Simulation summary

HSE12s run on MgSi2O5 [#63], (001) surface, 14.4 Å thick film finished: computed direct band gap = 5.680 eV
r2SCAN meta-GGA run on ordered AuBr0.5I0.5 [#101], 2D sheet, number of layers: 2 finished: computed direct band gap = 1.748 eV
HSE06 hybrid DFT run on CsRbAuP [#40] finished: computed direct band gap = 1.550 eV
sX-LDA run on BeCu2Br4 [#121], (100) surface, 5.6 Å thick film finished: computed direct band gap = 4.499 eV
HISS+SOC run on ordered Rb0.8K0.2F [#139], (100) surface, 3.9 Å thick film finished: computed direct band gap = 7.204 eV
r2SCAN meta-GGA run on Al5PSb4 [I-4], (100) surface, 9.5 Å film finished: computed direct band gap = 0.610 eV
r2SCAN meta-GGA run on FrZnI3 [#36], (010) surface, 7.4 Å thick film finished: computed direct band gap = 3.823 eV
HSE06 hybrid DFT run on Sr2AsCl [#166], (11-20) surface, 6.7 Å thick film finished: computed direct band gap = 0.982 eV
HSE12s run on CsCu2Cl2I [#11], (100) surface, 7.1 Å thick film finished: computed direct band gap = 3.792 eV
GW (G0W0@PBE) run on beta-NaGaO2, (010) surface, 7.2 Å thick film finished: computed direct band gap = 5.274 eV
HSE06 hybrid DFT run on BNbO4 [F-43m], (110) surface, 13.4 Å film finished: computed direct band gap = 3.245 eV
TASK run on Bi2Sb2S3Te3 [#10], 2D sheet, number of layers: 3 finished: computed direct band gap = 0.662 eV